Calculated properties

Compound & Case & Method & Remark & Result \\
\hline
sapphire (Al$_2$O$_3$) & Te$_{\mathrm{O}}$ center, N↑ − N↓ equivalent to 0 μB at q = +6 and 1 μB at q = +5 & r²SCAN & it has rearranged away from the named sites; the same atoms are lower as another defect; an unsure charge correction & mass-weighted displacement ΔQ between the charge states (+6/+5) 3.95 amu^½ Å; largest displacement of an atom between the charge states (+6/+5) 0.30 Å \\
amorphous In-Ga-Zn-O (In:Ga:Zn = 3:2:1) & O atom (bonded to 4 In; 3.63 Å from the defect) at interstitial H (charge -1; as H on metal; nearest metals Ga at 1.6 Å, Ga at 2.9 Å, In at 3.0 Å, Zn at 3.5 Å and Ga at 3.5 Å) & LAK on r2SCAN geometries & such values missed their lab check; a learned potential made the glass; usually not the lowest form at this charge & quadrupole coupling C_Q of ¹⁷O 3.02 MHz \\
the reaction (CH3)3CNH2* → (CH3)3CNH* + H* on Mo(110) precovered with 10.7 CO per nm² & 1.12 nm² cell & rev-vdW-DF2 & - & N-H distance in the transition state (breaking bond) 1.49 Å; magnitude of the transition state's imaginary frequency (rigid slab) 1290 cm-1; net Bader charge on the adsorbate in the transition state -0.14 e; zero-point correction to the forward barrier -0.16 eV \\
a single Mo adatom on Al(111) under 1.5% of biaxial tension & - & r2SCAN+rVV10 & functionals disagree on its spin & distance to the nearest Al atom (at its lowest site) 2.49 Å; height above the clean surface's outermost atom (at its lowest site) 1.74 Å; Bader charge (at its lowest site) -1.36 e; magnitude of its Hirshfeld spin moment (at its lowest site) 2.65 μB \\
thermal ALD of Rh on Rh(100) from [RhCl(PF3)2]2, then NH3 & doses: 10 Pa for 2 s then 100 Pa for 10 s, with 5 s purges & a mean-field microkinetic model on r2SCAN+rVV10//rev-vdW-DF2 (worse than guessing on published processes) & this model missed its lab check; depends on steps whose barriers are unknown; saturation is unsure, as dense layers rebuild the surface & lowest temperature of the ALD window (scanned from 50 to 400 °C) 175 °C; highest temperature of the ALD window (scanned from 50 to 400 °C) 400 °C \\
TiN(111) capped by a complete O layer occupying the sites the next N layer would take, one O in three bearing H & band of the O-H stretch of OH bonded to three Ti (one mode per cell) at the reacting site before the step O-H* + SiMe3(NMe2) → O-SiMe3* + HNMe2, 0.9 nm² supercell & rev-vdW-DF2 & such values missed their lab check in r2SCAN+rVV10; an idealized termination & harmonic wavenumber 3646 cm-1 \\
amorphous In-Ga-Zn oxide (In:Ga:Zn = 3:1:1) & O atom (bonded to 2 In and 1 Ga; 3.01 Å from the defect) at an O vacancy holding one H (charge +1; as H on metal; the missing O was bonded to 2 In and 2 Zn; nearest metals Zn at 1.9 Å, Zn at 1.9 Å, In at 2.1 Å, In at 2.5 Å and Zn at 3.7 Å) & HSE06 on r2SCAN geometries & such values missed their lab check; a learned potential made the glass & quadrupole coupling C_Q of ¹⁷O 5.24 MHz \\
amorphous In-Ga-Zn-O (In:Ga:Zn = 1:1:2) & O atom (bonded to 3 In and 1 Zn at 1.95 to 2.29 Å), quenched structure 7, no defects & r2SCAN with semicore states & such values missed their lab check; a learned potential made the glass & quadrupole coupling C_Q of ¹⁷O 1.95 MHz \\
amorphous In-Ga oxide (In:Ga = 1:1) & O atom (bonded to 3 In and 1 Ga; 2.86 Å from the defect) at an O vacancy holding one H (charge -1; as H on metal; the missing O was bonded to 2 In and 2 Ga; nearest metals Ga at 1.9 Å, In at 2.1 Å, In at 2.2 Å, Ga at 2.3 Å and Ga at 3.6 Å) & HSE06 on r2SCAN geometries & such values missed their lab check; a learned potential made the glass; metals trap two of the electrons, and in HSE06 such forms are almost never as stable as charge +1; the sign means little, as η is near 1 & quadrupole coupling C_Q of ¹⁷O 1.67 MHz \\
a-Ga-Zn-O (cation ratio Ga:Zn = 1:1) & Ga atom (neighbours O at 1.82, 1.84 and 1.87 Å; nearest metal Ga at 2.54 Å; 1.95 Å from the defect) with the most spin in its sphere at an O vacancy holding one H (charge 0; as H on metal; the missing O was bonded to 3 Ga; nearest metals Ga at 1.6 Å, Ga at 2.0 Å, Ga at 2.1 Å, Zn at 3.2 Å and Zn at 3.3 Å) & LAK on r2SCAN geometries & a learned potential made the glass; it may ionize in a larger cell; this form is never the stable one in HSE06 & net s spin on the atom (in its PAW sphere) 0.089 electrons; net p spin on the atom (in its PAW sphere) 0.103 electrons; net d spin on the atom (in its PAW sphere) 0.013 electrons \\
a Ge dangling bond (backed by two Ge and one Si) near the interface of SiO2 on relaxed Si0.25Ge0.75(001) & 0.5 Å into the Si0.25Ge0.75 from interface 2, total charge 0, reaction: Ge-H → bare Ge + H on a nearby anion & HISS & one path at one site in one model; the same calculation in HSE06 missed its lab check & forward barrier 3.05 eV; reverse barrier 1.15 eV; reaction energy (final less initial state) 1.90 eV \\
amorphous In-Ga-Zn-O (In:Ga:Zn = 4:1:1) & O atom (neighbours In at 2.15 Å (which has 6 O), In at 2.18 Å (6 O), Zn at 2.20 Å (5 O), In at 2.24 Å (6 O)), defect-free, melt-quenched sample 6, broadened by 1 eV, energy scale aligned to the experimental peak of ZnO & r2SCAN with half a core hole & such values missed their lab check; a learned potential made the glass & onset of the O K-edge absorption (where the cross-section reaches 0.25 Mb) 531.88 eV; centroid of the O K-edge absorption (over 528 to 548 eV) 538.06 eV; peak energy of the O K-edge absorption (1st of 2 peaks) 534.2 eV; peak energy of the O K-edge absorption (2nd of 2 peaks) 537.9 eV \\